monoclinic Si7Sn [Pm] by DFT-PBEsol => V/N 21.5 Å³ per atom
tetragonal Hf2O8SiSn [I-4m2] by DFT (LDA) => CBM effective mass 0.59 m_0